formula; space group; case; method; result
Al3Ga3PAs5; Pmm2, #25; Si incorporated on the Ga sublattice (next to 3 As and 1 P), 1-in-6 replacement; r²SCAN; "lattice parameter a 4.053 angstrom; cell parameter along the b axis 11.93 angstrom; lattice parameter c 5.545 angstrom; mean dopant-site bond length (CN = 4) 2.374 angstrom; per-atom volume change ΔV/V0 -0.133 %"
IrIn2; I4/mcm; (101) surface, 8.5 Å film; r²SCAN; specific surface energy 0.85 J/m2
V2Ti3C5(010) surface; C2/m, #12; d_slab = 8.4 Å; GGA-PBEsol; work function Φ 4.25 eV
Cu4Al3; R3m; -; r²SCAN; volume 13.2 Å3/atom